Calculated properties

When an O atom (neighbours Ga at 1.90 Å (which has 4 O), Ga at 1.94 Å (5 O), Zn at 1.99 Å (4 O), In at 2.24 Å (6 O)) in amorphous InGaZnO4 of low density (5.53 g/cm³) (defect-free, quenched sample 1, 1 eV broadening, energy scale calibrated to ZnO's measured peak) is calculated with r2SCAN with a full core hole (remark: not checked against measurements; a learned potential made the glass), the peak cross-section of the O K-edge absorption (1st of 2 peaks) is 0.86 Mb and the peak cross-section of the O K-edge absorption (2nd of 2 peaks) is 1.14 Mb.